formula; space group; theory; remark; enthalpy of mixing ΔH_mix from the P4/nmm end members CaFAt and CaClAt [meV/atom]
Ca2ClFAt2; P-4m2; rev-vdW-DF2; doubtful: the cell and its end members may not have kept one structure; 96.76